DFT results

LDA run on In5GaAs3Sb3 (Pmm2), Si substituting for In (site 5 of 5), 1 in 10 (remark: doubtful: it includes the strain energy of another functional's geometry) finished: ΔE_sub = 1.03 eV
r2SCAN run on MoIr3 (P63/mmc) finished: average DOS within approximately ±0.4 eV of the Fermi level = 0.624 states/eV per atom
r2SCAN run on Zr6AlN (11-20) (R-3, No. 148), 4.2 Å film finished: average nearest-neighbor distance = 2.286 Å, extent of the slab's atomic coordinates along the surface normal = 3.146 Å, smallest interatomic separation = 2.103 Å
r2SCAN run on Cs4RuO4 (C2/m) finished: electron effective mass m* = 3.79 m0
PBEsol run on RuCuZn2 (C2/m, No. 12), neutral zinc-on-copper antisite, 36-atom cell finished: average DOS within approximately ±0.4 eV of the Fermi level = 0.545 states/eV per atom
r2SCAN+D3(BJ)-ATM run on Y3Ir2In4 (P-6, No. 174) finished: enthalpy of formation = -0.79 eV/atom
HSE06 run on chromium(III) selenide (P-31c, No. 163), cobalt substitutional on chromium (site 2 of 3), 1 in 16 (remark: doubtful: the result may owe much to the strain of another method's geometry) finished: M_tot per cell = 45.02 μ_B
r2SCAN run on Ca2MnPd7P3 (I-4m2, No. 119), neutral palladium vacancy (site 1 of 4), 26-atom cell finished: average DOS within approximately ±0.4 eV of the Fermi level = 0.408 states/eV per atom, spin polarization P close to the Fermi level = 2.85 %, M_tot per cell = 9.301 μ_B, highest spin magnetic moment among all atomic sites = 4.242 μ_B